First-principles data

RbOCN (#46)
functional: r2SCAN meta-GGA
D_calc: 2.91 g/cm^3
signed distance to the hull of all other phases (positive above): 29 meV per atom
E_coh per atom: 5.08 eV atom⁻¹

AlCuY (#189)
functional: r2SCAN meta-GGA
D_calc: 5.22 g/cm^3
signed distance to the hull of all other phases (positive above): -49 meV per atom
E_coh per atom: 4.36 eV atom⁻¹
electronic DOS g(EF): 0.60 per eV per atom